Calculated properties

rubidium osmium chloride (Rb2OsCl6) (I4/mmm) by r2SCAN+rVV10 -> distance to the next valence band of its spin 0.47 eV
Cu-Ga-Sn compound CuGaSn (R-3m) by DFT-r2SCAN (remark: metallic, and in good metals electrons carry most of the heat) -> bulk over shear modulus 3.38, longitudinal sound speed 3.88 km/s, transverse sound speed 1.79 km/s, mean sound speed 2.01 km/s, Debye temperature 225 K, minimum lattice thermal conductivity 0.58 W/(m K)